At the r²SCAN level, the (11-20) surface of InSbSnS in R3m (7.1 Å film) shows an electron affinity of 3.97 eV.

According to r²SCAN, the (100) surface of Cd2HgSSe2 in I-4m2 (8.5 Å film) has an electron affinity of 4.49 eV.

According to GGA-PBEsol, Bi substituting for V in V3Ni in Pm-3n (1 in 24) has a substitution energy of 1.77 eV.

According to BEEF-vdW, a substitutional Tl impurity at the Hg site (Tl_Hg) in HgK2Cs2Sb2 in R-3m (1 out of 4) has a calculated widest gap near the Fermi level of 0.534 eV and a calculated gap between filled and empty levels of 0.000 eV.

At the rigid-ion Morse (force field) level, the (110) surface of Zn3MgO4 in Cmcm (11.0 Å thick film) shows a surface energy of 0.95 J/m².

At the DD-RSH-CAM level, Al substituting for Ge in GeS2 in I-42d (10% Al) (remark: doubtful: the moment doesn't fit the electron count, so bands are partly filled on this k-mesh) shows a calculated widest gap near the Fermi level of 3.688 eV, a calculated gap between filled and empty levels of 0.000 eV, a net spin moment of the cell of 0.750 μB and a largest spin moment on one atom of 0.089 μB. Experimentally, undoped GeS2 (amorphous) has an optical gap of 3.07 eV.

At the r2SCAN+D3(BJ) level, a freestanding sheet of W3S4Te2 in Cm (1 ML) shows a formation energy of -0.56 eV per atom.

At the rVV10 level, a freestanding sheet of In2SSeTe in Cm (1 ML) shows a mean distance to the nearest neighbour of 2.709 Å, a height between the outermost atoms of 6.658 Å, a lattice constant a of 4.080 Å and a lattice constant b of 7.140 Å.

According to GGA-PBEsol, a neutral missing Se atom (v_Se) in Al2CuSe4 in P-42m (28 atoms per supercell) has a density of states within about 0.4 eV of the Fermi level of 0.428 states/eV per atom.

According to MACE-MPA-0 (machine-learned potential), the (11-20) surface of Rh2CoAl in P3m1 (4.0 Å film) has a surface energy of 1.91 J/m².

At the SevenNet-l3i5+D3(BJ) (machine-learned potential) level, Ba2SrSi3O9 in R-3m shows an elastic constant C44 of 65.61 GPa, a highest zone-centre vibration of the computed cell of 811.0 cm⁻¹, an energy of mixing from BaSiO3 and SrSiO3 in the R-3m structure of 13.87 meV/atom, a Poisson's ratio (Hill average) of 0.240, a longitudinal speed of sound in a polycrystal of 6.629 km/s and a transverse speed of sound in a polycrystal of 3.878 km/s.

According to r²SCAN, a substitutional Ni impurity at the Pt site (Ni_Pt) (4-fold site) in AlPt3Ca2Si4 in C222 (1 out of 9) has a lattice constant a of 5.779 Å, a lattice constant b of 5.802 Å, a lattice constant c of 10.34 Å, a mean distance from the doped site to its 4 nearest neighbours of 2.452 Å and a change in volume per atom of -0.759 %.

According to HSE, the (100) surface of Fe4CoPt3 in I4/mmm (5.6 Å film) (remark: doubtful: the cells may be in different spin or electronic states, so their differences needn't come from the stated change) has a density of states within about 0.2 eV of the Fermi level of 0.386 states/eV per atom, a spin polarisation near the Fermi level of -26.91 % and a largest spin moment on one atom of 3.534 μB.

According to PET-OMAD-S (machine-learned potential), Ca5As4P4 in C2/m has a lowest optical phonon at the zone centre (negative if imaginary) of 74.99 cm⁻¹.

According to LAK, Au3RhMn4Sb4 in P-43m has a formation energy of -0.30 eV per atom.

At the r²SCAN level, a neutral W-on-Zr antisite defect (W_Zr) in W2ZrO8 in Pmn21 (44 atoms per supercell) shows a net spin moment of the cell of 2 μB and a largest spin moment on one atom of 0.869 μB.

According to SG4, the (11-20) surface of GaZnAsS in R3m (17.6 Å thick film) has a calculated band gap of 1.28 eV.

According to r²SCAN, a substitutional Ni impurity at the Mg site (Ni_Mg) in Cu2MgSiS4 in Pmn21 (1 out of 4) has a lattice constant a of 7.442 Å, a lattice constant b of 6.365 Å, a lattice constant c of 6.173 Å, a mean distance from the doped site to its 4 nearest neighbours of 2.309 Å and a change in volume per atom of -1.505 %.

According to r2SCAN+D3(BJ), BiInSb2Se6 in Cm (remark: doubtful) has a hole mass (harmonic mean over directions) of 0.567 m_e.

According to HSE, a (001)-oriented film of SnTa (thickness of about 11 Å, with substitution of the outermost Sn by Ge) has a calculated band gap of 0.00 eV.

At the GGA-PBEsol level, a neutral missing Ac atom (v_Ac) in LaAcCs2S4 in P2/m (32 atoms per supercell) shows a net spin moment of the cell of 2.999 μB and a largest spin moment on one atom of 0.228 μB.

At the r²SCAN level, SnLi2GeS4 in Cm shows a lattice constant a of 8.333 Å, a lattice constant b of 9.195 Å and a lattice constant c of 5.953 Å.

At the r²SCAN level, NiMnSrAs2 in I-4m2 shows a lattice constant a of 4.017 Å and a lattice constant c of 12.28 Å.

According to HSE12s, the (100) surface of InPS2Se2 in C2 (5.9 Å thick film) has a calculated smallest direct gap of 2.048 eV.